Computed values

MnCd7As16 in C2, far pair by DFT-HSE06 => minimum distance between the two manganese atoms 5.257 Å